LDA gives Mg-Sn co-doped h-BN-like AlN (8.33% Mg, 8.33% Sn of cation sites), constrained to be planar (stress-free, one quasi-random Al40Mg4Sn4N48 cell) (remark: not checked against measurements) an a-axis length of 3.325 angstrom and a c of 4.211 angstrom.
PBEsol gives the band of the antisymmetric deformation of CH3 bonded to Si (6 modes per cell) at the reacting site after the step SiMe3(NMe2) → SiMe3* + NMe2* on clean GaN(10-10) slab (1.0 nm² cell) (remark: not checked against measurements; the product may have lower forms) an IR intensity per cell with the field normal to the surface of 7.4 km/mol.
r2SCAN + one-dimensional multiphonon theory with HSE06 coupling predicts that Cl on S's site in 2H-WS2 [P63/mmc] (net spin 0 μB at charge +1 and 1 μB at charge 0) (remark: such values missed their lab check badly, and real capture can be far faster) has a direct multiphonon hole capture cross-section at room temperature, charge state 0 of 1.9e-19 cm².
LAK on r2SCAN geometries predicts that an O atom (bonded to 2 Ga; 2.50 Å from the defect) at an O vacancy holding one H (charge -1; as H on metal; the missing O was bonded to 3 Ga; nearest metals Ga at 1.8 Å, Ga at 1.8 Å, Ga at 1.9 Å, Zn at 3.6 Å and Ga at 3.6 Å) in a-Ga-Zn-O (cation ratio Ga:Zn = 5:1) (remark: such values missed their lab check; a learned potential made the glass; metals trap two of the electrons) has a ¹⁷O NMR quadrupolar coupling parameter C_Q of -4.86 MHz.